Simulation summary

crystal	space group	method	computed band gap [eV]
BaCa(SeO4)2	R-3	hybrid DFT (HSE06)	6.09
cubic Ba2CrO6Pu	Fm-3m	hybrid DFT (HSE06)	2.44
tetragonal Cu2O4Zn	I4_1/a	DFT (r2SCAN)	0.90
monoclinic Fr3GaO3	C2/m	hybrid DFT (HSE06)	3.54